crystal; space group; case; theory; remark; result
4H-SiC; P63mc; P on Si's site next to interstitial H, 4H polytype, charge 0, Cs symmetry, local vibrational mode: the 2nd highest of 5; r2SCAN; -; "mode kinetic energy fraction on the defect H 0.95; kinetic energy fraction of the mode localized on the larger contributor of the 2 C neighbors at 1.84 Å from the defect P 0.02; lesser of the fractional contributions to the mode kinetic energy from the 2 C neighbours 1.84 Å away from the P of the defect 0.02; polar angle θ of the displacement relative to c (defect H) 90 °"
HfZrO4; Pc; C on O's site next to interstitial H, polar orthorhombic phase, Hf and Zr in alternate (001) planes, charge -3, at a 4-fold site of O, C1 symmetry, local vibrational mode: the 2nd highest of 4; r2SCAN; the structure may be metastable in r2SCAN; mode kinetic energy fraction on the defect H 0.96
diamond cubic Si; Fd-3m; C on Si's site next to Pt on Si's site, charge -1, Cs but nearly C3v symmetry, local vibrational mode: the 2nd highest of 2; r2SCAN; -; "mode kinetic energy fraction on the defect C 0.79; kinetic energy fraction of the mode localized on the larger contributor of the 2 Si neighbors at 1.93 Å from the defect C 0.10; lesser of the fractional contributions to the mode kinetic energy from the 2 Si neighbours 1.93 Å away from the C of the defect 0.09; angular deviation from ⟨110⟩ of the motion of the carbon atom in the defect 2 °"
monoclinic hafnium oxide; -; pair made of a Si-for-Hf substitution and a N interstitial, charge +3, C1 symmetry, local vibrational mode: the 3rd highest of 4; r2SCAN; may lie within the host's longitudinal optical band; normalized kinetic energy distribution (KED) weight in the mode for a neighboring O atom 1.72 Å away from the defect's Si 0.02
wurtzite aluminum nitride; #186; pair made of the N vacancy and a H interstitial, charge 0, Cs symmetry, local vibrational mode: the 3rd highest of 3, a bend or wag of H across its bonds to Al and Al; r2SCAN; -; "mode kinetic energy fraction on the defect H 0.83; polar angle θ of the displacement relative to c (defect H) 9 °"
low quartz (silica); -; pair made of a C-for-Si substitution and a H interstitial, charge +1, C1 symmetry, local vibrational mode: the 2nd highest of 6; r2SCAN; -; "mode kinetic energy fraction on the defect C 0.67; normalized kinetic energy distribution (KED) weight in the mode for a neighboring O atom 1.27 Å away from the defect's C 0.21; normalized kinetic energy distribution (KED) weight in the mode for a neighboring O atom 1.28 Å away from the defect's C 0.07; polar angle θ of the displacement relative to c (defect C) 51 °"
β-silicon nitride; -; pair made of a C-for-Si substitution and the Si vacancy, charge -4, C1 symmetry, local vibrational mode: the highest of 2 found about its light atoms, mainly a stretch of N-C; r2SCAN; "the structure may be metastable in r2SCAN; further local modes may be missing"; "normalized kinetic energy distribution (KED) weight in the mode for a neighboring N atom 1.25 Å away from the defect's C 0.51; mode kinetic energy fraction on the defect C 0.47; polar angle θ of the displacement relative to c (defect C) 76 °"
wurtzite gallium nitride; -; pair made of a Mn-for-Ga substitution and a H interstitial, charge +1, Cs symmetry, local vibrational mode: the 2nd highest of 4, a bend or wag of H across its bond to N; r2SCAN; may lie within the host's longitudinal optical band; "mode kinetic energy fraction on the defect H 0.52; normalized kinetic energy distribution (KED) weight in the mode for a neighboring N atom 1.02 Å away from the defect's H 0.24; fractional contribution of a nearby nitrogen atom to the kinetic energy of the mode (greater of 2 such contributions) 0.04; fractional contribution of a nearby nitrogen atom to the kinetic energy of the mode (lesser of 2 such contributions) 0.03; polar angle θ of the displacement relative to c (defect H) 84 °"
alpha-alumina; #167; pair made of a Hf-for-Al substitution and a H interstitial, charge 0, C3 symmetry, local vibrational mode: the highest of 2, mainly a stretch of Hf-H; r2SCAN; -; "mode kinetic energy fraction on the defect H 0.99; polar angle θ of the displacement relative to c (defect H) 0 °"
beta-Ga2O3; C2/m; Li on Ga's site next to interstitial H, charge +1, at a 4-fold site of Ga, Cs symmetry, local vibrational mode: the highest of 2 found about its light atoms, mainly a stretch of O-H; r2SCAN; further local modes may be missing; "mode kinetic energy fraction on the defect H 0.94; normalized kinetic energy distribution (KED) weight in the mode for a neighboring O atom 0.97 Å away from the defect's H 0.06"
diamond-cubic germanium; #227; pair made of substitutional In and a H interstitial, at the measured lattice, charge 0, Cs symmetry, local vibrational mode: the 3rd highest of 3, a bend or wag of H across its bonds to Ge and In; r2SCAN; the cell may be too small; "mode kinetic energy fraction on the defect H 0.75; fractional contribution of a nearby germanium atom to the kinetic energy of the mode (greater of 2 such contributions) 0.08; fractional contribution of a nearby germanium atom to the kinetic energy of the mode (lesser of 2 such contributions) 0.08; angular deviation from ⟨110⟩ of the motion of the hydrogen atom in the defect 0 °"